compound	symmetry	case	method	remark	result
La₈As₂Te₄SeS	C2/m	-	r2SCAN+SOC	doubtful: it includes the strain energy of another functional's geometry	E_form -2.0 eV/atom
TaAs₂BiO₁₀	Fmm2	at 8 GPa	SevenNet-0 (machine-learned potential)	-	V/N 12 Å³/atom
Ru₂BC₃	Fmm2	-	HSE06	-	calculated energy gap 0.0 eV
InAl₂N₂Sb	Cm	-	PET-OMAD-S (machine-learned potential)	-	lowest optical-branch frequency at the BZ center (negative for an imaginary mode) 54.34 1/cm